Crystal	Theory	Remark	Log10 of the backward rate constant in s⁻¹ (300 °C, per site at unit coverages)
Mo(CO)₅* dissociation to Mo(CO)₄* and CO* on the silicon-terminated hexagonal MoSi₂(10-11) surface	harmonic transition-state theory on rev-vdW-DF2	this method missed its lab check on barriers	3.0